| compound | space group | system | theory | remark | result | expt. |
|---|---|---|---|---|---|---|
| SrZnIn2Sn | I4mm | - | SCAN | - | DOS near EF (about ±0.4 eV) 0.265 states/eV per atom | - |
| MgTiIrZn | F4̄3m | - | DFT-r2SCAN | - | unit-cell edge length a 6.229 angstrom; density 9.062 g/cm^3; nearest-neighbor distance averaged over all atoms 2.697 angstrom; mean interatomic distance between titanium and its 8 nearest neighbouring atoms 2.697 angstrom | - |
| MnCo3Al2Ga2 | P4mm | 2 + 2 superlattice | BEEF-vdW | - | volume per atom 12.2 Å3/atom | - |
| Pd3S | Cmcm | - | DFT-r2SCAN | - | computed band gap 0.00 eV | - |
| Y₂FeAu | P4/mmm | - | DFT-PBEsol | - | ΔEf -0.35 eV/atom | - |
| TiNb | Pmmn | - | DFT-PBEsol | - | DOS near EF (about ±0.4 eV) 1.641 states/eV per atom | - |
| MnCo₂Al₂Ga₂ | P4/mmm | 2 + 2 superlattice | DFT-PBEsol | - | DOS near EF (about ±0.4 eV) 0.648 states/eV per atom; spin polarization around the Fermi energy -27.61 %; highest spin moment of any atom 1.749 μ_B; magnetocrystalline anisotropy energy (MAE, easy axis positive) 0.014 meV per atom; magneto-crystalline anisotropy energy (MAE) per volume (positive values favour an easy axis) 0.175 MJ/m³; element-resolved orbital moment for the most magnetic element 0.033 μ_B | - |
| CaCoSi | P4/nmm | - | DFT-PBEsol | - | DOS near EF (about ±0.4 eV) 0.634 states/eV per atom | - |
| Rh₂Cu₃Ni₃ | Pmmn | 2 + 2 superlattice | DFT-PBEsol | - | mean interatomic distance between copper and its 12 nearest neighbouring atoms 2.560 angstrom | - |
| FeNiZn₄Ag₂ | P4/mmm | - | DFT-PBEsol | - | volume per atom 13.5 Å3/atom | - |
| VSnO₄ | Cmmm | 1 + 1 superlattice | DFT-r2SCAN | - | magnetic moment per atom 0.17 Bohr magnetons per atom | - |
| YNi₂Si₂ | P4/nmm | - | DFT-r2SCAN | - | ΔEf -0.87 eV/atom | - |
| Pt₃Rh₃Mg₄In₂ | P4/mmm | 1 + 1 superlattice | rev-vdW-DF2 | doubtful: it includes the strain energy of another functional's geometry | ΔEf -0.61 eV/atom | - |
| Ga₂VPO₈ | P4̄ | 1 + 1 superlattice | DFT-PBEsol | doubtful | hole effective mass mh* harmonically averaged over directions 6.293 mₑ | - |
| TaNbN₂ | Pmma | 1 + 1 superlattice | DFT-HSE06 | - | ΔEf -1.24 eV/atom | - |
| lime (CaO) | - | - | RPA@r2SCAN | - | ΔEf -3.23 eV/atom | formation enthalpy = -635.5 kJ/mol, or -3.293 eV/atom (NaCl type) |